compound  symmetry  case  method  remark  result
LaZn3Al  I4mm  -  DFT (PBEsol)  -  lowest zone-centre optic mode frequency (negative when imaginary) 66.63 cm⁻¹
CaTlSCl  R3m  -  r2SCAN+rVV10  -  formation energy per atom -1.84 eV per atom
Y2Zn3Ge  Fmmm  neutral Ne interstitial defect, 36-atom cell  r2SCAN+rVV10  -  N(E) within ~0.4 eV of E_F 0.432 states/eV per atom
ordered Mg0.5Zn0.5GaAlO4  Imm2  -  GW (G₀W₀@HSE06)  -  computed energy band gap 6.44 eV
Cs2Rb2HgBi2  R-3m  (11-20) surface, 12.7 Å film  hybrid DFT (HSE06)  -  surface energy 0.18 J m⁻²
RbGaSbH  P3m1  -  DFT-LDA  -  conduction-band effective mass 0.04 m0
ordered LuTa0.5Nb0.5O4  P2  -  DFT (r2SCAN)  -  m_h* (harmonic average over directions) 1.780 m0; ΔE_mix vs. P2/c LuTaO4 and P2/c LuNbO4 0.604 meV/atom
RuCoAl2  Cmmm  -  SG4  -  V/N 12.3 A^3/atom
Ca3MgPd8  Cm  -  DFT (PBEsol)  -  N(E) within ~0.4 eV of E_F 0.538 states/eV per atom
MgAgZn2  I-4m2  (100) facet, 8.2 Å film  hybrid DFT (HSE06)  -  workfunction 3.89 eV
Zr3RhN  Cmcm  (110) facet, 12.5 Å film  r2SCAN+SOC  -  N(E) within ~0.2 eV of E_F 0.679 states/eV per atom
VRh2Ga  P4/mmm  (110) surface, 7.9 Å film  DFT-LDA  doubtful: it includes the strain energy of another functional's geometry  surface energy 2.34 J m⁻²
La2Cd3Ga2  C2/m  -  DFT (r2SCAN)  -  V/N 24.7 A^3/atom
Sc6Ru5Ge  Immm  -  PBEsol+DMFT  -  largest screened d-shell local moment in the paramagnetic phase 0.043 μ_B; highest instantaneous on-site magnetic moment of the d electrons 1.435 μ_B; ratio of the quasiparticle effective mass to the band mass 1.066
ordered YTa0.5Nb0.5O4  Cm  Mo-on-Ta substitution, 1 in 4  DFT (PBEsol)  -  total magnetization of the cell 1 μ_B; maximum local spin moment 0.452 μ_B
La4Zn2In  R-3m  (0001) facet, 8.4 Å film  hybrid DFT (HSE06)  -  N(E) within ~0.2 eV of E_F 1.211 states/eV per atom
LaPdAl11  P-1  neutral O interstitial defect, 26-atom cell  OFR2  -  N(E) within ~0.4 eV of E_F 0.383 states/eV per atom
MgInBi  F-43m  (110) surface, 5.0 Å film  DFT (r2SCAN)  -  electron affinity (EA) 3.60 eV
Zr3Pt2PdAlIn2  Amm2  -  hybrid DFT (HSE06)  -  computed energy band gap 0.00 eV
Nb5IrRh4  P4/mmm  (101) facet, 5.6 Å film  HISS  -  workfunction 3.83 eV
AgAuIn2O4  P2/m  -  SevenNet-l3i5+D3(BJ) (machine-learned potential)  -  V/N 15.1 A^3/atom
2H delafossite CuAlO2  -  Cd-on-Cu substitution, 1 in 8  DFT (r2SCAN)  -  computed max. energy gap near E_F 1.031 eV; computed energy gap between occupied and unoccupied states 0.000 eV
Rb2TiBrCl5  I4mm  -  hybrid DFT (HSE06)  -  a-axis lattice constant 7.242 Å; lattice parameter c 10.28 Å; D_calc 2.931 g/cc; mean distance to the closest neighbouring atom 2.642 Å; mean Rb–neighbor distance (12 nearest neighbors) 3.631 Å
YHSe2  P21/m  two-dimensional crystal, 1 layer  HSE06+D3  -  cleavage energy 0.19 J m⁻²